| compound | symmetry | case | functional | work function Φ [eV] |
|---|---|---|---|---|
| Hf2TiN2 | C2/m | (001)-oriented surface, 22.5-Å-thick slab | DFT (r2SCAN) | 3.16 |
| NbPdSi | Pnma | (010)-oriented surface, 7.5-Å-thick slab | optB88-vdW | 4.60 |